DFT results

At the HSE06@PBE level, the tetragonal yttrium oxychloride (100) surface (space group P4/nmm) (3.9 Å thick film) shows a theoretical band gap of 6.57 eV.
At the r²SCAN+D3(BJ) level, In1 Si1 Te3 (space group P-31m) shows a hole mass (harmonic mean over directions) of 0.398 m_e.
At the WC level, Ga1 In1 La2 Zn4 (space group Pmm2) (remark: doubtful: it includes the strain energy of another functional's geometry) shows an energy of mixing from LaZn2In and LaZn2Ga in the Pmma structure of 11.61 meV/atom.
At the HLE17 level, Bi substituting for Sb (8-fold site) in RaSrCdSb2 (space group Cmc21) (1 in 12) shows a theoretical widest gap near the Fermi level of 0.829 eV and a theoretical gap between filled and empty levels of 0.829 eV.